DFT results

formula  space group  expt.  theory  remark  magnetic moment [μB/atom]
Bi₂O₂Te  I4/mmm  -  r2SCAN+rVV10  -  0.00
Ta₂Au  Cmme  -  DFT-r2SCAN  -  0.00
Ba₂Pt  Fm3̄m  -  DFT-PBE  -  0.00
PdIn₂  Fm3̄m  -  DFT-r2SCAN  -  0.00
Yb₃S₂F₄  I4/mmm  -  DFT-r2SCAN  -  0.22
B2 HfPt  -  -  DFT-PBE  -  0.00
NaBaSb  P4/nmm  -  DFT-r2SCAN  -  0.00
CsKTl₂Cl₄  I4mm  -  r2SCAN+rVV10  -  0.00
GdOI  Pmmn  -  r2SCAN+rVV10  -  0.00
Mg₉Rh₆Pt₄Al₂  I4/mmm  -  DFT-r2SCAN  -  0.00
Heusler Ru₂VSi  -  -  DFT-r2SCAN  the magnetic order is undecided  0.00
ThOI₂  C2/m  -  r2SCAN+rVV10  -  0.00
GdN  Fm3̄m  saturation moment per atom = 3.5 μB  DFT-r2SCAN  -  3.50
Nd4PO4I  Cmcm  -  DFT-r2SCAN  4f moments left out  0.00
AcAlN₂  P4/nmm  -  r2SCAN+rVV10  -  0.00
SrCu₂Ga  R3̄m  -  DFT-PBE  -  0.00
CsIr₃Ge₅  P6/mmm  -  r2SCAN+rVV10  -  0.00
AcPtSi  P6₃/mmc  -  DFT-r2SCAN  -  0.00
Gd₂BiO₄Cl  P4mm  -  BEEF-vdW  -  0.00
CaLuRh2  Fm-3m  -  DFT-r2SCAN  -  0.00
GaI  Cmcm  -  HSE06+D3  -  0.00
Ba₃La₄O₉  R3̄m  -  DFT-r2SCAN  -  0.00
NiRuGe₂  P2₁  -  DFT-r2SCAN  -  0.00
Th₄CuAl₇  R3̄m  -  DFT-r2SCAN  -  0.00